Formula, Symmetry, Theory, Remark, "Lattice thermal conductivity anisotropy κ_max/κ_min at 300 K (r2SCAN+U, BTE)", "Lattice thermal conductivity along the least conductive direction at 300 K (BTE, r2SCAN+U) [W m-1 K-1]", Mean phonon thermal conductivity κph at 300 K calculated using r2SCAN with a Hubbard U correction [W m-1 K-1]
orthorhombic BaCu2O3 (barium copper oxide), No. 65, Boltzmann equation in r2SCAN+U, without scattering by spins, 2.46, 3.73, 6.77